Simulation summary

Bi3 Te4 (space group Cmmm, No. 65); r2SCAN+rVV10; G 14.5 GPa; Young's modulus of elasticity 38.7 GPa; Poisson's ratio ν 0.33; density 7.56 g cm⁻³; modulus of hydrostatic compression 38.2 GPa; universal anisotropic index 5.6
In1 S3 Sb1 (space group Pnma, No. 62); r2SCAN+rVV10; indium 5s occupation number per atom 0.9; normalized first moment of the occupied In 5s projected density of states about the VBM -5.86 eV; indium 5p occupation number per atom 1.6; antimony 5s occupation number per atom 1.9; normalized first moment of the occupied Sb 5s projected density of states about the VBM -7.92 eV; antimony 5p occupation number per atom 2.4
Hf1 Sc2 (space group C2/m, No. 12); r2SCAN meta-GGA; Sc spin moment magnitude (with SOC) 0.19 μ_B; total ms (with SOC) 0.61 μB per formula unit
C5H5NOS (space group Pna21, No. 33); r2SCAN+rVV10; nitrogen 2p occupation number per atom 3.6; normalized first moment of the occupied N 2p projected density of states about the VBM -3.39 eV; sulfur 3p occupation number per atom 3.7; normalized first moment of the occupied S 3p projected density of states about the VBM -3.18 eV